Simulation summary

Ca₂Sn₃SrTe₆ (space group C2/m, #12) by r2SCAN+rVV10 → Vzz at the Sr nucleus 0.90 ×10²¹ V/m², Sr-site field-gradient asymmetry parameter 0.74, magnitude of e²qQ/h at the Sr site 6.64 MHz, highest-frequency Sr NQR line 1.06 MHz, Vzz at the Ca nucleus -0.37 ×10²¹ V/m², Ca-site field-gradient asymmetry parameter 0.08
silver thioarsenate (Ag₃AsS₄) (space group I4̄2m, #121) by r2SCAN shifted to the HSE06 gap → computed offset of the absorption onset above the band gap 0.03 eV, photon energy at which the direct absorption coefficient reaches 10 μm⁻¹ 2.23 eV, α_dir(589 nm) 7.6 per μm, maximum theoretical PV efficiency for a 0.5-micrometer-thick absorber (direct absorption only) 30.3 %
Ga₃Sr₂Zn₅ (space group P4̄m2, #115) by DFT (r2SCAN) → Vzz at the Sr nucleus 2.22 ×10²¹ V/m², Sr-site field-gradient asymmetry parameter 0.48, magnitude of e²qQ/h at the Sr site 16.3 MHz, highest-frequency Sr NQR line 2.67 MHz
CrCo5As (space group P4/mmm) by DFT (r2SCAN) (remark: metallic, and in good metals electrons carry most of the heat) → Pugh ratio (K/G) 1.87, vl 5.66 km s⁻¹, transverse sound velocity 3.16 km s⁻¹, vm 3.52 km s⁻¹, Debye temperature (ΘD) 459 K, κ_min 1.3 W/m-K
NpO₆SbTl (space group Imma, #74) by hybrid DFT (HSE06) → computed band gap 2.95 eV
C6H12MnO14P2 (space group P-1) by r2SCAN+U+rVV10 → single-crystal elastic constant C11 40.7 GPa, single-crystal elastic constant C12 18.6 GPa, single-crystal elastic constant C13 22.4 GPa, single-crystal elastic constant C22 71.0 GPa, single-crystal elastic constant C23 15.4 GPa, single-crystal elastic constant C33 29.4 GPa
C₁₆H₈O₁₀Sc₂ (space group I4₁22, #98) by r2SCAN+rVV10 → average volume per atom 20.4 Å3/atom
C₁₉H₁₇ClO (space group P2₁, #4) by r2SCAN+rVV10 → Cl 3p orbital occupancy per atom 5.1, centroid of the occupied Cl 3p PDOS (E_VBM = 0) -3.44 eV
nickel(II) sulfate (NiSO₄) (space group Pmn2₁, #31) by r2SCAN+U → electron DOS effective mass 22 m_0, 300 K effective density of conduction-band states NC 2.6e+21 cm^-3, gap to the next-higher conduction band in the same spin channel 0.00 eV, effective mass (holes) 11 m_0, hole DOS mass mdh 11 m_0, hole effective density of states (Nv) at 300 K 9.4e+20 cm^-3
NiO₆PoSr₂ (space group C2/m, #12) by hybrid DFT (HSE06) → computed band gap 1.37 eV
B₂CeCrO₆ (space group R3̄, #148) by r2SCAN+U → net magnetization 0.40 μ_B/atom
Bi₂Ge₃Te₆ (space group R3m, #160) by r2SCAN+rVV10 → single-crystal elastic constant C11 76.3 GPa, single-crystal elastic constant C12 19.4 GPa, single-crystal elastic constant C13 20.2 GPa, single-crystal elastic constant C33 36.0 GPa, single-crystal elastic constant C44 25.8 GPa, single-crystal elastic constant C14 -13.1 GPa